First-principles data

According to PBE0-D3(BJ)//ωB97X-D3(BJ), dissociative electron capture by gaseous BH2(NH2) to give BH(NH2) + H⁻ (remark: not checked against measurements) has a thermochemical reaction threshold ΔE(0 K) of 3.75 eV.

At the r2SCAN-D4//ωB97X-D3(BJ) level, the gas-phase ion-pair formation e⁻ + SiH2(SiMe3) → SiH(SiMe3)⁺ + H⁻ + e⁻ (remark: not checked against measurements) shows a thermochemical reaction threshold ΔE(0 K) of 9.82 eV.

According to DD-r2SCAN, the (Sb_Si + Cl_i) complex in silicon (Si) (total magnetization (μB): 1 for q = +1, 0 for q = 0, metastable minimum for q = 0) (remark: one charge is never the lowest (negative U); the pair isn't bound at some charges; one vibration describes it poorly; such barriers missed their lab check, and real ones can be far lower) has a ΔEb for e⁻ capture (Marcus), initial charge state +1 of 0.01 eV.

At the transition-state theory on r2SCAN+rVV10 level, the reaction MoCl5 → MoCl4* + Cl* at a full inhibitor layer of trimethoxy(propyl)silane (bound by Si(nPr)(OMe)3 → SiC5H13O2* + CH2O* + ½ H2; 2.0 per nm²) on W (110), bare (surface cell area 1.48 nm², p = 10 Pa) (remark: not checked against measurements; an unconfirmed saddle; the product can fall back, so it assumes a further step that takes 1 s; the reference layer relaxed to a lower form; with estimated vibrations) shows a log10(r_net / s⁻¹) per site at 250 °C, competing reactions neglected of -3.0, a log10(r_net / s⁻¹) per site at 400 °C, competing reactions neglected of -2.1 and a log10(r_net / s⁻¹) per site at 550 °C, competing reactions neglected of -1.7.

At the RPBE//r2SCAN+rVV10 level, the reaction N-H* + Ru(EtCp)2 → N-Ru(EtCp)* + EtCpH (Ru(EtCp)2 = bis(ethylcyclopentadienyl)ruthenium) on TiN(111), with a full layer of NH in the places of the next N (0.93 nm² cell) (remark: not checked against measurements; the gaseous product is hardly bound there) shows a reaction energy from the separated reactants to the adsorbed products of 2.80 eV.

According to r2SCAN on r2SCAN+rVV10 geometries, a surface Hf atom (bonded to 6 O, and to N of the adsorbate; 0.9 Å below the adsorbate-free surface's top heavy atom) beside the adsorbed product of the step O-H* + Hf(NMe2)4 → O-Hf(NMe2)3* + HNMe2 on hydroxylated monoclinic HfO2 (001) facet with 7.6 μ-OH groups per nm² (coverage 0.95 × 10¹⁴ cm⁻²) (remark: the product may have lower forms) has a ground-state Bader charge of Hf of 2.64 e and a final-state Bader charge of Hf, including the core-hole charge of 2.75 e.

At the transition-state theory on ωB97M-V//r2SCAN+rVV10 with a CCSD(T) cluster correction level, the reaction O-H* + SiH2I2 → O-SiH2I* + HI (first ligand exchange) on amorphous SiO2 with 4.1 OH per nm² (1.45 nm² cell) (remark: r2SCAN+rVV10 missed its lab check on barriers; one patch of a glass that a learned potential made) shows a log10 of the reaction rate per free site in s⁻¹ from the gas at 1 Torr and 100 °C of -5.3, a log10 of the reaction rate per free site in s⁻¹ from the gas at 1 Torr and 200 °C of -4.2, a log10 of the reaction rate per free site in s⁻¹ from the gas at 1 Torr and 300 °C of -3.6, a log10 of the reaction rate per free site in s⁻¹ from the gas at 1 Torr and 400 °C of -3.1, a log10(k/s⁻¹) from the adsorbed state at 100 °C of -2.2 and a log10(k/s⁻¹) from the adsorbed state at 200 °C of 0.7.

At the DFT-r2SCAN level, an O atom (bonded to 1 In, 1 Ga and 2 Zn; 3.71 Å from the defect) at an O vacancy (charge 0; the missing O was bonded to 2 In and 2 Zn; nearest metals In at 1.6 Å, Zn at 1.8 Å, Zn at 2.1 Å, In at 2.3 Å and Ga at 3.7 Å) in a-In–Ga–Zn–O with cation ratio In:Ga:Zn = 5:1:6 (remark: not checked against measurements; a learned potential made the glass; with the core hole its sign may differ) shows an initial-state O 1s core-level shift (CLS) from the mean O binding energy in the defect-free film of 0.31 eV and a ΔEB(O 1s, initial state) with respect to the same site in the defect-free cell of 0.00 eV.

At the scalar-relativistic r2SCAN level, a pair of neutral Se and Tl atoms in vacuum (interaction energy as a fraction of the bare internuclear repulsion, lowest state identified) (remark: not checked against measurements; lacks spin-orbit coupling, which matters here) shows a screening function φ(1.1 Å) of 0.00406, a screening function φ(1.2 Å) of 0.00281, a screening function φ(1.3 Å) of 0.00195, a screening function φ(1.4 Å) of 0.00134, a screening function φ(1.5 Å) of 0.000902 and a screening function φ(1.6 Å) of 0.000584.

At the optB88-vdW//rev-vdW-DF2 level, the reaction Ru(dmbd)(CO)3* → Ru(dmbd)(CO)2* + CO* on Ru(0001) (dmbd: 2,3-dimethylbutadiene) (remark: the same calculation in rev-vdW-DF2 missed its lab check) shows a TS energy vs. gas-phase reactant of -3.36 eV.

At the LAK on r2SCAN geometries level, a Ga atom (bonded to 4 O; 3.66 Å from the defect) at interstitial H (charge -1; as a hydroxyl; nearest metals Zn at 2.5 Å, Zn at 2.5 Å, Zn at 2.5 Å, Ga at 3.2 Å and Ga at 3.2 Å) in a-In–Ga–Zn–O with cation ratio In:Ga:Zn = 1:2:1 (remark: such values missed their lab check; a learned potential made the glass; metals trap two of the electrons, and in HSE06 such forms are almost never as stable as charge +1; includes a lasting rearrangement of the glass) shows a ⁷¹Ga quadrupole coupling constant (C_Q) of 13.3 MHz.

At the rev-vdW-DF2 level, an adlayer of MeCp on Sc/Si-terminated ScSi(010) (axes c < a < b) (surface cell area 1.6 nm²) shows a work function at an adsorbate density of 2.5 nm⁻² of 3.32 eV, an adsorbate Bader charge, averaged over the adlayer, at 2.5 adsorbates/nm² of -0.74 e, a work function at an adsorbate density of 3.1 nm⁻² of 3.65 eV, an adsorbate Bader charge, averaged over the adlayer, at 3.1 adsorbates/nm² of -0.70 e, a work function at an adsorbate density of 4.4 nm⁻² of 3.95 eV and an adsorbate Bader charge, averaged over the adlayer, at 4.4 adsorbates/nm² of -0.65 e.